Formula & Symmetry & System & Method & Energy of substitution [eV] \\
\hline
Ti3Nb2C4 & C2/m & Si substituting for C (next to 1 Nb and 5 Ti), 1 in 12 & r2SCAN & 3.36 \\
monoclinic Zn$_3$HgCd$_2$Se$_6$ & Cm & Bi$_{Se}$ center (next to 1 Cd, 2 Hg and 1 Zn), on 1 of 18 sublattice sites & r2SCAN & 2.35 \\